According to HSE06, β-stannous pyrophosphate has a computed Eg^dir of 4.49 eV. At the HSE06 level, NaGeSbO5 (No. 15) shows a computed Eg^dir of 4.10 eV and a computed fundamental gap including spin–orbit effects of 4.10 eV. At the HSE06 level, ordered Ta0.75Nb0.25VO5 (No. 6) shows a computed Eg^dir of 3.50 eV and a computed fundamental gap including spin–orbit effects of 3.46 eV. According to HSE06, AgBiMo2O8 (No. 12) has a computed Eg^dir of 3.10 eV. At the HSE06 level, ErInF6 (Fm-3m) (remark: 4f levels left out) shows a computed Eg^dir of 8.26 eV and a computed fundamental gap including spin–orbit effects of 8.26 eV. According to HSE06, Zr3MoN6 (No. 36) has a computed Eg^dir of 2.76 eV and a computed fundamental gap including spin–orbit effects of 2.46 eV. According to HSE06, CuGeAsTe (No. 29) has a computed Eg^dir of 0.32 eV. According to r2SCAN, clinopyroxene zinc metasilicate (No. 15) has a computed Eg^dir of 4.33 eV.